Calculated properties

r²SCAN+rVV10 predicts that a free-standing (100) film of 6 cation layers cut from brookite (Pbca) TiO2 (indexed on a 9.2 × 5.4 × 5.1 Å cell, at -2% biaxial strain, bare) (remark: not checked against measurements; the k-mesh can miss a band edge) has an electron affinity E_vac − EC (bulk EC, avg. of both faces) of 5.16 eV.
scalar-relativistic r²SCAN gives an isolated pair of neutral Be and Pd atoms (lowest electronic state found, relative to the separate atoms) (remark: not checked against measurements) an interaction potential at an internuclear distance of 0.9 Å of 48.39 eV, an interaction potential at an internuclear distance of 1 Å of 27.88 eV, an interaction potential at an internuclear distance of 1.1 Å of 15.63 eV, an interaction potential at an internuclear distance of 1.2 Å of 8.237 eV, an interaction potential at an internuclear distance of 1.3 Å of 3.692 eV and an interaction potential at an internuclear distance of 1.4 Å of 0.870 eV.
rev-vdW-DF2 gives Al(N(CH3)2)Cl* → Al(N(CH3)2)* + Cl* on Al-terminated Al3Ti(110) an Al–Cl distance in the transition state, breaking bond of 3.50 angstrom, a magnitude of the imaginary vibrational wavenumber at the saddle point, slab kept rigid of 64 1/cm, a q_Bader(ads) at the TS of -1.29 e and a ZPE correction to the forward barrier of -0.02 eV.
a collision-limit estimate on ωB97M-V//PBE0-D3(BJ) with Lindemann falloff gives the gas-phase reaction CH3CHNH → CH2CHNH + H (remark: not checked against measurements) a log10(k_max / s⁻¹) at 300 °C in 100 Pa N2, with k_max an upper bound on the rate constant of -18.3.